Au-Cu-Al compound AuCuAl (Ama2) by r²SCAN -> formation energy from the elements -0.29 eV/atom
Ti-Nb-Al compound Ti3NbAl2 (P-3m1) by r2SCAN+SOC -> formation energy from the elements -0.37 eV/atom